Calculated properties

LiBa₂AgBr₆ (space group R3) was studied in DD-RSH-CAM, where its calculated minimum vertical band gap equals 5.874 eV.
Within DD-RSH-CAM, B₃P₂Sb (space group Imm2) (+2.4% uniaxial strain along [100]) is found to have a calculated minimum vertical band gap of 1.432 eV.
Within HSE, NaBiSSe (space group R3m) is found to have a calculated minimum vertical band gap of 2.099 eV.
Within r²SCAN, KInO₂ (space group P6₃/mmc) (on the lattice of KRhO2) is found to have a calculated minimum vertical band gap of 3.748 eV.
Within DD-RSH-CAM, Al₃P₂As (space group I4̄m2) is found to have a calculated minimum vertical band gap of 2.694 eV.
Sr2SH2 (space group I4/mmm) was studied in GGA-PBEsol, where its calculated minimum vertical band gap equals 2.569 eV.
Within DD-PBE0, ordered In₀.₂₅Al₀.₇₅Sb (space group P4̄3m) (at 1 GPa) is found to have a calculated minimum vertical band gap of 1.293 eV.
Within r²SCAN, BaSrBi2S5 (space group Cm) (+2.4% shear strain between [100] and [010]) is found to have a calculated minimum vertical band gap of 1.731 eV.